DFT results

r2SCAN50 gives GaBi3S3TeSe2 [#6] (remark: doubtful: it includes the strain energy of another functional's geometry) an enthalpy of mixing ΔH_mix from the Pm end members Bi3GaS3Te3 and Bi3GaS3Se3 of 2.128 meV atom⁻¹.